Computed values

GW (G0W0@PBE) run on Cu2ScGaO4 (P-3m1) finished: calculated band gap = 2.0 eV